Crystal  System  Method  Remark  Length of the hop over the barrier [Å]  Largest net move of an atom of the glass in the hop over the barrier [Å]  Barrier of that single hop from its shallower side (at coarser settings) [eV]  Barrier of that single hop from its deeper side (at coarser settings) [eV]
low-density non-crystalline SiO<sub>2</sub>  one triplet O2 molecule, at one supercell's bottleneck, with a closest O–O contact of 3.12 Å and its centre 3.15 Å from the nearest atom of the empty host  r²SCAN+rVV10  the glass is a bond-switching model; the search can miss sites where the gas takes an electron or reacts; the top is approximate, as no saddle converged  2.6  0.1  0.03  0.04
porous methylated silica glass (SiCOH) containing two CH3 groups per three Si (modeled by Si<sub>27</sub>C<sub>18</sub>O<sub>45</sub>H<sub>54</sub>)  one CO molecule, at one supercell's bottleneck, with a closest O–H contact of 2.97 Å and its centre 3.02 Å from the nearest atom of the empty host  r²SCAN+rVV10  the glass is a bond-switching model; a lower path may be missing; the top is approximate, as no saddle converged  6.1  0.2  0.03  0.07